r²SCAN+U gives Ba3MgU2O9 (#164) a shortest U–O distance of 2.10 Å, a shortest Mg–O distance of 2.13 Å and a shortest Ba–O distance of 2.93 Å.
r2SCAN meta-GGA predicts that K3ScF6 (#14) has an average volume per atom of 17.2 Å³ per atom.
r2SCAN meta-GGA predicts that HfTiPd (#123) has a real permittivity ε′ at 633 nm of -3.3 and an optical dielectric constant (imaginary part, 633 nm) of 31.
r2SCAN meta-GGA predicts that PdAl2 (Pnma) has a mean net atomic charge of Pd from Bader analysis of -2.96 e and a mean net atomic charge of Al from Bader analysis of 1.48 e.